Calculated properties

Within DFT-PBEsol, SrY2S3 (P-3m1) (started as P-3m1 (form 1)) is found to have a ΔH_f of -2.14 eV/atom.
YSc5SiSe3S2 (Cm) was studied in DFT-r2SCAN, where its ΔH_f equals -1.82 eV/atom.
Within PET-OMAD-S (machine-learned potential), KS (P-62m) is found to have a ΔH_f of -0.96 eV/atom. In the lab, it shows a formation enthalpy of -432.2 kJ/mol for K2S2 (298 K).
Within HSE06+D3(BJ), Mo2ReSnS8 (Pm) (remark: doubtful: it includes the strain energy of another functional's geometry) is found to have a ΔH_f of -0.57 eV/atom.
Within DFT-PBEsol, Rh6PtCu (C2/m) is found to have a ΔH_f of 0.02 eV/atom.
Within DFT (LDA), Sc4AsTeSeS (P2/m) (remark: doubtful: it includes the strain energy of another functional's geometry) is found to have a ΔH_f of -1.70 eV/atom.
LiIrS2 (P-3m1) was studied in RPA@r2SCAN, where its ΔH_f equals -0.91 eV/atom.
HfPdPtAl (F-43m) was studied in DFT-PBEsol, where its ΔH_f equals -0.95 eV/atom.
La4Ir3Ge (Pmm2) was studied in vdW-DF-C09 (remark: doubtful: it includes the strain energy of another functional's geometry), where its ΔH_f equals -0.67 eV/atom.
Ni2AuIn (P4/mmm) was studied in DFT-PBEsol, where its ΔH_f equals -0.14 eV/atom.
Within MACE-MPA-0 (machine-learned potential), BeHgPbSe4 (Ama2) is found to have a ΔH_f of -0.28 eV/atom.
Sr2CuN2O8 (C2/m) was studied in DFT-PBEsol, where its ΔH_f equals -1.25 eV/atom.
Ag8Al3Ga3 (Pm) (Pm order with 67% unlike pairs) was studied in BLYP (remark: doubtful: it includes the strain energy of another functional's geometry), where its ΔH_f equals 0.07 eV/atom.
Within DFT (LDA), V6CrRu (Cmmm) (remark: doubtful: it includes the strain energy of another functional's geometry) is found to have a ΔH_f of -0.17 eV/atom.
C6HF2N3O6 (C2) was studied in DFT (LDA) (remark: doubtful: it includes the strain energy of another functional's geometry), where its ΔH_f equals -0.43 eV/atom.
ordered Sn0.625Si0.375 (P-4m2) was studied in DFT-r2SCAN, where its ΔH_f equals 0.15 eV/atom.